First-principles data

HSEsol run on Ta₅W₂CN₆ in P3m1, #156, O incorporated on the N sublattice (ON) (site 3 of 6), doped with 16.7% oxygen finished: density of electronic states g(E) within roughly 0.4 eV on either side of the Fermi level = 0.220 states/eV per atom
TASK run on FeGeO3 clinopyroxene in C2/c finished: density of electronic states g(E) within roughly 0.4 eV on either side of the Fermi level = 0.140 states/eV per atom, degree of spin polarisation around EF = -94.41 %, maximum local spin moment = 3.752 Bohr magnetons
r2SCAN run on TiV3O6 in R3m, Mg substituting for V (site 1 of 3), 1 in 9 (remark: doubtful: the cells may be in different spin or electronic states, so their differences needn't come from the stated change) finished: density of electronic states g(E) within roughly 0.4 eV on either side of the Fermi level = 0.311 states/eV per atom
LDA run on AgIn3Sn2S8 in R3m, Br substituting for S (next to 1 Ag, 2 In and 1 Sn), 1 in 16 finished: density of electronic states g(E) within roughly 0.4 eV on either side of the Fermi level = 0.087 states/eV per atom
MS-PBEl run on Hf₂TiSe₃Te₃ in P3m1, #156 (remark: doubtful) finished: density of electronic states g(E) within roughly 0.4 eV on either side of the Fermi level = 0.252 states/eV per atom
r2SCAN+SOC run on Hf₄AlC₂Se in P6̄m2, #187, S incorporated on the Se sublattice (SSe), site fraction 1/4 finished: density of electronic states g(E) within roughly 0.4 eV on either side of the Fermi level = 0.231 states/eV per atom
LDA run on γ-MoC in P-6m2, Zn substituting for Mo, 1 in 18 finished: density of electronic states g(E) within roughly 0.4 eV on either side of the Fermi level = 0.298 states/eV per atom
rev-vdW-DF2 run on palladium diselenide in Pa3̄, #205, Sc incorporated on the Pd sublattice (ScPd), site fraction 1/8 finished: density of electronic states g(E) within roughly 0.4 eV on either side of the Fermi level = 0.601 states/eV per atom
PBEsol run on Z phase (NbCrN), Pb incorporated on the Nb sublattice (PbNb), site fraction 1/8 finished: density of electronic states g(E) within roughly 0.4 eV on either side of the Fermi level = 0.484 states/eV per atom
MS-B86bl run on Mg₄Pd₅Bi₄ in R3m, #160 finished: density of electronic states g(E) within roughly 0.4 eV on either side of the Fermi level = 0.350 states/eV per atom
HSEsol run on Sc2CuSe in P21/m, Te substituting for Se, 1 in 8 finished: density of electronic states g(E) within roughly 0.4 eV on either side of the Fermi level = 0.485 states/eV per atom
PBEsol run on Ta₄VGe₃ in I4/mcm, #140 finished: density of electronic states g(E) within roughly 0.4 eV on either side of the Fermi level = 0.552 states/eV per atom, G_Hill = 111.3 GPa, E_VRH = 284.0 GPa, elastic constant C11 = 388.9 GPa, elastic constant C12 = 152.1 GPa, elastic constant C13 = 112.5 GPa
LDA run on Ti₃AlO in Cmcm, #63 finished: density of electronic states g(E) within roughly 0.4 eV on either side of the Fermi level = 0.662 states/eV per atom
TM run on AgSbTe2 in P-3m1, neutral Ag vacancy (site 1 of 2), 36-atom cell finished: density of electronic states g(E) within roughly 0.4 eV on either side of the Fermi level = 0.521 states/eV per atom
PBEsol run on Pt₇Ag₅ in C2/m, #12 finished: density of electronic states g(E) within roughly 0.4 eV on either side of the Fermi level = 0.658 states/eV per atom
SOGGA run on Mn8BeSn15 in Imm2 finished: density of electronic states g(E) within roughly 0.4 eV on either side of the Fermi level = 0.602 states/eV per atom, degree of spin polarisation around EF = -26.07 %, maximum local spin moment = 2.231 Bohr magnetons